According to GGA-PBEsol, Cd2SSe (space group P3m1) has a volume of 26 Å3/atom.